First-principles data

r²SCAN gives neutral vanadium on the Ta site in O5 Ta1 V1 [Pmc2$_{1}$] (simulation box of 28 atoms) a theoretical largest energy gap near the Fermi level of 1.686 eV and a theoretical energy gap between occupied and unoccupied states of 1.686 eV.